First-principles data

At the r²SCAN+rVV10 level, the (100) surface of stannite Cu2HgGeTe4 [I-42m] (15.3 Å film) shows an E_vac − E_VBM of 4.80 eV.
At the DFT-PBEsol level, the (100) CdC4N2H4Cl2 surface [C2/m] (5.8 Å thick film) shows an E_vac − E_VBM of 6.32 eV.
At the r²SCAN+D3(BJ) level, the (100) surface of BaZnTiSe4 [P4/nbm] (8.1 Å film) shows an E_vac − E_VBM of 6.10 eV.
At the PBEsol+D3(BJ) level, the (001) surface of BeP2 [P21/c] (6.9 Å film) shows an E_vac − E_VBM of 5.10 eV.
At the DFT-PBEsol level, the (11-20) surface of In2O3 [R-3] (8.3 Å film) shows an E_vac − E_VBM of 6.71 eV. As measured, In2O3 (Ia-3) has an ionisation energy of 8.15 eV.
At the HISS level, the (001) Cs2PaF7 surface [C2/c] (13.9 Å thick film) shows an E_vac − E_VBM of 10.15 eV.
According to DFT-PBEsol, the (11-20) CsClF6 surface [R-3m] (5.7 Å thick film) has an E_vac − E_VBM of 7.88 eV.
At the HLE17 level, the (001) SrSeO4 surface [I4_1/a] (9.1 Å thick film) shows an E_vac − E_VBM of 9.00 eV.
According to HISS, the (001) GeO2 surface [C2/m] (15.1 Å thick film) has an E_vac − E_VBM of 10.43 eV.
According to HSE12, a (001)-oriented slab of ordered Sc0.5Al0.5N (approximately 8 Å thick, {100} in cubic notation) has an E_vac − E_VBM of 3.74 eV.
According to DFT (r2SCAN), the (100) surface of CsCu2Cl2I [P21/m] (7.1 Å film) has an E_vac − E_VBM of 4.43 eV.
At the DFT (r2SCAN) level, the (11-20) surface of CsRbAuCl [R3m] (14.4 Å film) shows an E_vac − E_VBM of 4.67 eV.
According to TASK, a nanosheet of ordered MoS1.5Te0.5 [Pmc2_1] (1 ML) (remark: doubtful) has an E_vac − E_VBM of 6.09 eV.
According to HISS, the (11-20) surface of NaTbS2 [R-3m] (4.0 Å film) has an E_vac − E_VBM of 6.35 eV.
According to PBEsol+D3, the (010) MgCu2SiSSe3 surface [Cm] (4.0 Å thick film) has an E_vac − E_VBM of 5.46 eV.
According to vdW-DF, the (11-20) ordered ZnSe0.6Te0.4 surface [R3m] (8.2 Å thick film) has an E_vac − E_VBM of 5.48 eV.
At the DFT (r2SCAN) level, the (010) CdGa4Bi4S surface [R3m] (8.9 Å thick film) shows an E_vac − E_VBM of 4.51 eV.
According to DFT-PBEsol, the (110) GaNbO4 surface [I4_1md] (4.6 Å thick film) has an E_vac − E_VBM of 7.94 eV.
According to DFT (LDA), a nanosheet of Ge2ZrF8 [C2/m] (2L) has an E_vac − E_VBM of 7.29 eV.
At the HSEsol level, the (010) Ba3Mg2As4 surface [C2/m] (6.8 Å thick film) shows an E_vac − E_VBM of 3.12 eV.
According to DFT-PBEsol, the (100) Cd4HgS4Te surface [Imm2] (6.4 Å thick film) has an E_vac − E_VBM of 5.17 eV.
According to DFT (LDA), the (100) surface of Ga2Al3P5 [C2] (17.3 Å film) has an E_vac − E_VBM of 5.35 eV.
At the SG4 level, the (100) Ca2Zr3O8 surface [C2/m] (5.2 Å thick film) shows an E_vac − E_VBM of 4.11 eV.
At the hybrid DFT (HSE06) level, the (101) La2Zr2O5Te2 surface [I4/mmm] (8.1 Å thick film) shows an E_vac − E_VBM of 3.68 eV.